DFT results

We ran r2SCAN meta-GGA on B2 rhodium aluminide (biaxial ε$_∥$ = -2%, (111) plane) and found that its computed energy band gap is 0.00 eV. We ran DFT (PBEsol) on tantalum hemicarbide (Ta$_2$C) in R$\bar{3}$m (in the unit cell of Hf$_2$C) and found that its mean density of states in a window of roughly ±0.2 eV centred on E$_F$ is 0.653 states/eV per atom and its mean Fermi speed is 2.897 10⁵ m/s. When α-MgH2 in P42/mnm is calculated with DFT (PBEsol), the C33 is 133.6 GPa, the C44 is 36.69 GPa, the VRH Poisson's ratio is 0.239, the longitudinal wave speed c$_L$ in a polycrystal is 8.122 km/s, the aggregate shear-wave velocity V$_S$ is 4.754 km/s and the θ$_D$ from elastic constants is 728.4 K. When GaAlB$_2$N$_4$ in Amm2 (biaxial ε$_∥$ = +0.8%, (001) plane) is calculated with OFR2, the strain energy per atom is 1.379 meV/atom and the mean in-plane normal stress in the tension-positive convention is 3.647 GPa. We ran HSE06 hybrid DFT on intermetallic CoNiAl$_2$ in Cm and found that its computed energy band gap is 0.00 eV. When SrHfAs$_2$O$_8$ in P$\bar{3}$m1 is calculated with TM, the volume per atom is 15.1 Å3/atom. We ran HSE06 hybrid DFT on gallium bismuth oxide (GaBiO$_4$) in Cmmm (remark: doubtful) and found that its lowest zone-centre optic mode frequency (negative when imaginary) is 122.0 1/cm. When Hg$_6$SeTe$_5$ in P3m1 is calculated with r2SCAN meta-GGA, the formation energy is -0.19 eV/atom. When intermetallic Sc$_4$AlGa$_3$ in Cm (under 10 GPa pressure) is calculated with HSE06 hybrid DFT, the volume per atom is 17.9 Å3/atom. When intermetallic Sr$_8$RuPt$_3$ in Pm$\bar{3}$m is calculated with DFT (PBEsol), the VRH Poisson's ratio is 0.326, the longitudinal wave speed c$_L$ in a polycrystal is 3.029 km/s, the aggregate shear-wave velocity V$_S$ is 1.540 km/s and the θ$_D$ from elastic constants is 162.4 K. When Sc2HfTe4 in Cmmm (+2% biaxial strain in the (001) plane) is calculated with HSE06 hybrid DFT, the computed energy band gap is 0.00 eV. We ran DFT (PBEsol) on Cd3Mg2S4Te in R3m (remark: doubtful) and found that its lattice thermal conductivity κ$_L$ along c at room temperature is 3.140 W/m·K.